## Sc$_{3}$In$_{3}$Al$_{2}$N$_{8}$ (P2/m)
r²SCAN results
crystallographic density D$_{x}$: 6.026 g cm⁻³
average nearest-neighbor distance: 2.181 Å
lattice parameter a: 5.437 Å
b-axis lattice constant: 6.322 Å
c lattice constant: 5.489 Å
β (conventional cell): 109.5 degrees

## Mg$_{3}$HfZr$_{5}$N$_{3}$ (Cm)
HISS results
remark: doubtful
ΔH$_{mix}$ relative to MgZr$_{2}$N (C2/m) and MgHf$_{2}$N (C2/m): -1.459 meV atom⁻¹